{"compound": "Sn2SrZn", "space_group": "P21/m", "system": "Ga atom occupying a Zn lattice site, 12.5% Ga substitution", "method": "r²SCAN+SOC", "mean density of states in a window of roughly ±0.4 eV centred on E_F [states/eV per atom]": 0.247}
{"compound": "CdZn7S7Se", "space_group": "Pm", "system": "neutral S vacancy (site 1 of 7), 32-atom cell, from the pure elements", "method": "PBEsol+D3(BJ)", "remark": "doubtful: it includes the strain energy of another functional's geometry", "formation enthalpy [eV]": 4.66}
{"compound": "C2NTaTi2", "space_group": "P-3m1", "system": "(10-10) facet, film thickness 10.6 Å", "method": "DFT-r2SCAN", "mean density of states in a window of roughly ±0.2 eV centred on E_F [states/eV per atom]": 0.344}
{"compound": "N4Sc3Ti", "space_group": "Pm-3m", "system": "Cd atom occupying a Sc lattice site, 16.7% Cd substitution", "method": "DFT (LDA)", "mean density of states in a window of roughly ±0.4 eV centred on E_F [states/eV per atom]": 0.172}
{"compound": "Hf4ZrC5", "space_group": "I4/m", "method": "TASK", "mean density of states in a window of roughly ±0.2 eV centred on E_F [states/eV per atom]": 0.101}
{"compound": "AlIn3N3P", "space_group": "P3m1", "system": "O atom occupying a N lattice site (next to 1 Al), 1-in-12 replacement", "method": "DFT-PBEsol", "ΔE_sub [eV]": -2.00}
{"compound": "IrW", "system": "(110)-oriented slab, approximately 8 Å thick, {100} in cubic notation, with nickel replacing the outermost iridium", "method": "PBEsol+DMFT", "largest screened d-shell local moment in the paramagnetic phase [μB]": 0.065, "largest instantaneous d-electron local moment [μB]": 1.032, "quasiparticle mass enhancement": 1.089}
{"compound": "Co2PtTe6", "space_group": "P-31m", "system": "(10-10) facet, film thickness 11.6 Å", "method": "DFT-HSE06", "remark": "doubtful: it includes the strain energy of another functional's geometry", "surface energy per unit area [J/m^2]": 0.85}